{"compound": "orthorhombic YAu", "space_group": "Cmcm", "method": "r²SCAN", "average QTAIM charge of Y [e]": 1.74, "average QTAIM charge of Au [e]": -1.74}
{"compound": "monoclinic Mg8Ni2In", "space_group": "C2/m", "method": "r²SCAN", "worst-axis resistivity scaling figure of merit ρ_0 × λ [×10⁻¹⁶ Ω m²]": 20.0}
{"compound": "hexagonal KCe2N3", "space_group": "P63/mmc", "method": "r2SCAN+SOC", "valence-band spin splitting [meV]": 0.00, "valence-band spin-splitting strength α_v [eV Å]": 0.00, "CB spin splitting [meV]": 0.00, "spin-splitting parameter α of the conduction band [eV Å]": 0.00}
{"compound": "Bi2CoAlO6", "space_group": "R3", "method": "r2SCAN+U", "E_f [eV atom⁻¹]": -1.77}